Calculated properties

According to r2SCAN+rVV10, a free-standing (101) film of 8 cation layers cut from polar orthorhombic (Pca21) HfO2 (polar axis c, at +3% biaxial strain, bare) (remark: not checked against measurements; includes the effect of the field from its faces' net charge; it may have no barrier to the lower form; only metastable) has an excess stress per surface in the direction of the 5.17 Å cell edge (positive values tensile) of -6.15 N/m, a surface excess stress per side of the slab, at right angles to the 5.17 Å cell axis (negative if compressive) of -2.77 N/m and a magnitude of the excess stress σxy per face (x along the 5.17 Å cell edge) of 0.31 N/m.